Crystal; Method; Remark; Result
free-standing 2H-MoS2 monolayer with La at the Mo site; r2SCAN+rVV10; "a lower bound, as the guest's own compounds aren't counted; not checked against measurements"; "formation energy when neutral (Mo-rich, with La from double-hcp La) 2.39 eV; formation energy when neutral (S-rich, with La from double-hcp La) -0.39 eV"
single Cl-for-Se substitution in a freestanding 2H-WSe2 monolayer strained in plane to ε_xx = ε_yy = +2%; r2SCAN+rVV10; "depends on the cell's size; a carrier spreads over the cell; not checked against measurements"; E^f[D^0] with Cl2 gas and solid Se as reservoirs 1.02 eV
free-standing 2H-MoSe2 monolayer with Ru at the Mo site; HSE06; "a hybrid suits the metal reservoir poorly; a lower bound, as the guest's own compounds aren't counted; not checked against measurements"; "formation energy of the neutral defect (Mo-rich, Ru from hcp Ru) 2.10 eV; formation energy of the neutral defect (Se-rich, Ru from hcp Ru) -0.21 eV"
Y on S's site in free-standing monolayer 2H-WS2; rev-vdW-DF2; not checked against measurements; formation energy when neutral (from hcp Y and α-S) 1.99 eV
V_Te in free-standing monolayer 2H-WTe2; rev-vdW-DF2; not checked against measurements; ΔE_f (q = 0, solid Te reference) 2.31 eV
substitutional Re on the Zr site in freestanding 1T-ZrSe2 monolayer; HSE06; "a hybrid suits the metal reservoir poorly; not checked against measurements"; formation energy when neutral (from hcp Re and hcp Zr) 4.50 eV
h-BN (monolayer, free-standing), defect: Ag_B; HSE06; "depends on the cell's size; a lower bound, as the guest's own compounds aren't counted; not checked against measurements"; "formation energy in charge state 0, B-rich conditions, with Ag in equilibrium with fcc Ag 9.60 eV; formation energy in charge state 0, N-rich conditions, with Ag in equilibrium with fcc Ag 6.93 eV"
free-standing 2H-MoTe2 monolayer containing Zr_Mo beside V_Te; r2SCAN+rVV10; not checked against measurements; formation energy when neutral (from hcp Zr, bcc Mo and solid Te) 1.20 eV
substitutional Os on the Pt site in freestanding 1T-PtSe2 monolayer; r2SCAN+rVV10; not checked against measurements; formation energy when neutral (from hcp Os and fcc Pt) 1.86 eV